Simulation summary

* Hf3N(10-10) surface in #167: DFT-r2SCAN surface formation energy 2.3 J m⁻²
* Y24Cu7TiO48 in #1: r2SCAN+U (remark: the magnetic order is undecided) maximum magnetic moment on an individual atom 0.65 μB, magnetic polarization J 0.01 T, energy of the lowest non-ferromagnetic order relative to the ferromagnetic state 0.0 meV per magnetic atom
* Li2Tl2SnTe4 in #72: r2SCAN+rVV10 formation energy per atom -0.6 eV/atom
* α-lithium nitridoborate: r2SCAN+rVV10, without spin-orbit coupling, over all directions electron effective mass 0.75 m_0
* PtSbTe in #198: DFT-PBEsol theoretical density 10.54 g/cm3, formation energy ΔE_cp relative to the most competing phases 37 meV atom⁻¹, density of states at the Fermi level 0.45 per eV per atom
* SnNbS2 in #194: r2SCAN+rVV10 formation energy per atom -1.0 eV/atom
* In2O(PO4) in #2: DFT-HSE06 calculated E_g 3.4 eV
* Cu8In4Al4OTe15 in #1: HSEsol formation energy per atom -0.5 eV/atom
* zinc-blende ZnTe: derived from HSE06, and from the study of doping limits (r2SCAN, against HSE06's band edges) Fermi energy range ΔE_F between the two doping limits 2.44 eV
* Sc4Te3S2(201) surface in #12: DFT-r2SCAN WF 3.8 eV
* Sc5ZrN4(11-2) surface in #12: r2SCAN+rVV10 WF 2.7 eV
* Ag24CuP23S24 in Cm: DFT-r2SCAN formation energy per atom -0.1 eV/atom
* Zn3Sb2O8 in C2/c, (110) surface: DFT-r2SCAN surface formation energy 0.8 J m⁻²
* GaAl2P3 in #9, zinc dopant on an aluminum site: the study of a defect (r2SCAN, against HSE06's band edges) defect formation energy E_f (E_F at midgap, most favorable chemical potentials) 0.21 eV, E_form (lowest-energy defect site, midgap E_F, growth conditions favouring the defect) 0.21 eV
* SmPt4Al6 in P-6m2, interstitial H: DFT-r2SCAN (remark: 4f moments left out) H binding energy (one added atom) -0.37 eV, volume occupied by a single inserted H atom 2.9 Å3, change in total magnetization of the cell upon insertion of one H atom 0.00 μB
* PbTe2(112) surface in #140: r2SCAN+rVV10 WF 4.3 eV
* MgGa35N36 in P3m1, no spin: DFT-r2SCAN formation energy per atom -0.6 eV/atom
* FeZn6 in #12, elements: metals: DFT-r2SCAN minimum anti-site pair energy -0.45 eV
* rutile niobium(IV) oxide: DFT-r2SCAN compression modulus 254 GPa; vs experiment: NbO2 (I41/a): bulk modulus = 235 GPa
* Chevrel LiMo6S8: DFT-r2SCAN compression modulus 71 GPa
* GeC6P2H18Cl4(012) surface in #14: r2SCAN+rVV10 surface formation energy 0.2 J m⁻²
* BaSn2O2(OH)2 in P21/m: DFT-HSE06 calculated E_g 2.6 eV
* Sc2MoO6 in #136: DFT-r2SCAN theoretical density 4.46 g/cm3, formation energy ΔE_cp relative to the most competing phases 47 meV atom⁻¹, cohesive energy 6.46 eV/atom
* SrCd15O16 in #229: DFT-HSE06 formation energy per atom -1.1 eV/atom